According to r²SCAN, near-interface In_P in the Al2O3/In-terminated InP(001) system (7.8 Å into the InP from interface 2, the lower cation-terminated (001) face of InP against Al2O3, at a site bonded to 4 In) (remark: one site in one model; one charge is only metastable; includes a wider rearrangement of the stack; the same calculation in HSE06 missed its lab check) has an Et − Ev (+3/+2), InP of -0.20 eV.